Calculated properties

[PET-OMat-S (machine-learned potential)] cubic AuTi₃N in Pm-3m, No. 221: G_Hill = 78.56 GPa, polycrystalline Young's modulus (Hill) = 205.4 GPa, C11 = 303.1 GPa, C12 = 114.9 GPa, C44 = 69.60 GPa, VRH Poisson's ratio = 0.307
[PBEsol] rhombohedral AlIn₄AsSb₄ in R3m, No. 160: G_Hill = 22.15 GPa, polycrystalline Young's modulus (Hill) = 57.37 GPa, C11 = 79.74 GPa, C12 = 32.86 GPa, C13 = 26.91 GPa, C33 = 86.50 GPa
[PET-OMat-S (machine-learned potential)] rhombohedral LaCaNO in R3m, No. 160: G_Hill = 55.07 GPa, polycrystalline Young's modulus (Hill) = 139.5 GPa, C11 = 186.8 GPa, C12 = 66.53 GPa, C13 = 53.06 GPa, C33 = 177.6 GPa
[PET-OMat-S (machine-learned potential)] Y4InAl in P-6m2: G_Hill = 26.81 GPa, polycrystalline Young's modulus (Hill) = 68.83 GPa, C11 = 89.44 GPa, C12 = 52.64 GPa, C13 = 23.66 GPa, C33 = 99.47 GPa
[PET-OMat-S (machine-learned potential)] trigonal Al₃Nb₃Si₂C₄ in P-3m1, No. 164: G_Hill = 65.36 GPa, polycrystalline Young's modulus (Hill) = 173.8 GPa, C11 = 308.2 GPa, C12 = 108.3 GPa, C13 = 107.2 GPa, C33 = 267.8 GPa
[PBEsol] rhombohedral Ga₅P₂As₂Sb in R3m, No. 160: G_Hill = 40.33 GPa, polycrystalline Young's modulus (Hill) = 101.2 GPa, C11 = 127.0 GPa, C12 = 44.28 GPa, C13 = 33.92 GPa, C33 = 142.0 GPa
[PET-OMAD-S+D3(BJ) (machine-learned potential)] rhombohedral MgCaSbCl in R-3m, No. 166: G_Hill = 24.74 GPa, polycrystalline Young's modulus (Hill) = 63.01 GPa, C11 = 75.42 GPa, C12 = 36.04 GPa, C13 = 30.47 GPa, C33 = 72.36 GPa
[SevenNet-l3i5 (machine-learned potential)] LaAuSe2 in Pnnm: G_Hill = 9.13 GPa, polycrystalline Young's modulus (Hill) = 25.28 GPa, VRH Poisson's ratio = 0.385, longitudinal sound speed in the polycrystalline material = 2.653 km/s, v_t (polycrystal) = 1.149 km/s, Debye temperature Θ_D from the average sound velocity = 124.8 K